Calculated properties

1. (100) silicon with a 2×1 dimer reconstruction and every dimer atom singly F-terminated, etch step F(g) → F (on the site's own Si), with the surface's Si-Si parted (the first reaction of F• near the Si-Si dimer bond of (*Si)2(*SiF)SiF; biaxially strained by -2%), simulation cell of 1.14 nm²: HSE06-D3(BJ)//r2SCAN+rVV10 (remark: its k-points omit Γ, so the gap may be too wide; the etchant has already bound at the start; the saddle may be that of another motion) calculated electronic gap of the thin slab model at the TS geometry, counting surface states 0.84 eV